Computed values

compound & space group & theory & remark & mixing energy relative to AgGaSe$_2$O$_8$ and AgGaS$_2$O$_8$ in the C2/m structure [meV atom⁻¹] \\
\hline
AgGaSeSO$_8$ & Cm & r²SCAN & doubtful: the cell and its end members may not have kept one structure & 6.694 \\